Compound & Symmetry & System & Method & Remark & Result \\
\hline
Ta7Pd6 & R-3m & - & DFT (PBEsol) & - & average DOS within approximately ±0.4 eV of the Fermi level 0.877 states/eV per atom; G_Hill 100.5 GPa; polycrystalline Young's modulus (Hill) 263.7 GPa; C11 400.1 GPa; C12 156.5 GPa; C13 149.6 GPa \\
NbSeSH & No. 160 & uniaxially strained by -4.5% along [11-20] & rVV10 & - & directional harmonic mean hole mass ⟨1/m_h*⟩⁻¹ 0.753 mₑ; ΔE vs. the undeformed cell 20.84 meV/atom; uniaxial stress (+ tensile, − compressive) -9.469 GPa \\
TiBi2 & Pnma & on the lattice of HfBi2 & r2SCAN meta-GGA & - & mean distance to the closest neighbouring atom 3.043 angstrom; average nearest-neighbor distance at the 9-coordinate Ti site 3.152 angstrom \\
KLaZr2O6 & No. 12 & - & r2SCAN meta-GGA & - & E_form -3.39 eV/atom \\
Pd3Ni5 & P4/mmm & - & PBEsol+DMFT & - & long-time d-shell moment in the paramagnet (maximum over sites) 0.592 μ_B; instantaneous d-shell moment (maximum over sites) 1.053 μ_B; quasi-particle mass in units of the bare band mass 2.673 \\
Sn3CuAg2 & R-3c & - & MS2 & doubtful: it includes the strain energy of another functional's geometry & E_form -0.01 eV/atom \\
HfZrS2Se2 & P1 & - & r2SCAN+rVV10 & - & E_form -1.72 eV/atom \\
MnCo3Ga2 & No. 164 & uniaxially strained by -1.2% along [1-100] & r2SCAN meta-GGA & doubtful & spin polarization near E_F 18.42 % \\
Co3Pt4Cu5 & No. 156 & uniaxially strained by +1.5% along [11-20] & DFT (PBEsol) & - & mean atomic volume 12.8 Å3/atom \\
HfMo3N4 & No. 12 & - & r2SCAN meta-GGA & - & cell length a 12.40 angstrom; b-axis length 2.937 angstrom; lattice constant c 5.007 angstrom; ρ_calc 10.35 g/cm3; mean distance to the closest neighbouring atom 2.171 angstrom; β angle of the conventional unit cell 113.3 degrees \\
Rb2SiH6 & Fm-3m & on the lattice of Cs2SiH6 & PET-MAD-S 1.6 (machine-learned potential) & - & C11 8.67 GPa; C12 5.90 GPa; C44 -7.44 GPa \\
La3Ru2Ge3 & C2/m & - & PET-OMat-S (machine-learned potential) & - & mean atomic volume 23.7 Å3/atom \\
Sc2ZrIn & P4/mmm & - & DFT (PBEsol) & - & lowest optical-branch frequency at the BZ center (negative for an imaginary mode) 107.5 1/cm \\
C3H5AuIN & No. 11 & - & SevenNet-l3i5+D3(BJ) (machine-learned potential) & doubtful: it relaxed to a cell whose proportions differ from the given one's by over 8%; without LO-TO splitting & highest-frequency Γ mode without LO–TO splitting 2972 1/cm \\
NbWMn2 & P4/mmm & P4/mmm order with 67% unlike pairs & DFT (PBEsol) & - & mean atomic volume 13.4 Å3/atom \\
HfFeIr2 & No. 123 & - & HSE06 hybrid DFT & doubtful: the cell isn't fully relaxed & magnetic moment per atom 0.95 μ_B/atom \\
Sr3HfMn2O9 & No. 164 & - & r2SCAN meta-GGA & - & magnetic moment per atom 0.00 μ_B/atom \\
Mg4Hg2STe5 & No. 156 & under an applied pressure of 3 GPa & r2SCAN meta-GGA & - & mean atomic volume 24.6 Å3/atom \\
MgPtF6 & No. 163 & - & DFT-LDA & - & computed E_g^dir 2.144 eV \\
C14H20CuF12N2O2 & No. 13 & - & DD-RSH-CAM & - & maximum site-projected spin moment 0.878 μ_B \\
InAl2C & No. 194 & under an applied pressure of 6 GPa & PBEsol+D3(BJ) & - & average DOS within approximately ±0.2 eV of the Fermi level 0.134 states/eV per atom \\
C2H8Cl2N4Te2Zn & No. 2 & - & DD-RSH-CAM & - & computed E_g^dir 5.166 eV \\
BaCaMnO4 & I4mm & - & r2SCAN meta-GGA & - & magnetic moment per atom 0.00 μ_B/atom \\
BaCaPBr & No. 166 & - & DD-r2SCANH & - & computed VBM–CBM gap 3.51 eV \\
Al5N2PAs2 & R3m & - & r2SCAN meta-GGA & - & computed VBM–CBM gap 0.00 eV \\
Mg3IrAu2 & No. 123 & - & DFT (PBEsol) & - & average DOS within approximately ±0.2 eV of the Fermi level 0.300 states/eV per atom; G_Hill 45.89 GPa; polycrystalline Young's modulus (Hill) 120.9 GPa; C11 161.6 GPa; C12 79.81 GPa; C13 97.07 GPa \\
OsIn2 & No. 70 & - & r2SCAN meta-GGA & - & G_Hill 56.77 GPa; polycrystalline Young's modulus (Hill) 150.9 GPa; Poisson's ratio (Hill) 0.330; longitudinal sound velocity v_l (polycrystalline) 4.202 km/s; isotropic aggregate V_S 2.119 km/s \\
PbZn2O3 & No. 71 & in the BaZn2O3 lattice & r2SCAN meta-GGA & - & θ_D from elastic constants 313.1 K \\
La4In5Se13 & Pbam & on the lattice of La4In5S13 & r2SCAN meta-GGA & - & mean distance to the closest neighbouring atom 2.673 angstrom; mean first-shell distance ⟨R⟩ for the Se site 2.796 angstrom \\
NiMn2TiO6 & No. 146 & - & optB88-vdW & doubtful: it includes the strain energy of another functional's geometry & E_form -2.25 eV/atom \\
AuCu2GeTe4 & Ama2 & - & DFT (PBEsol) & - & mean atomic volume 27.1 Å3/atom \\
Ag2InBiI6 & No. 146 & - & DFT (PBEsol) & - & E_form -0.49 eV/atom \\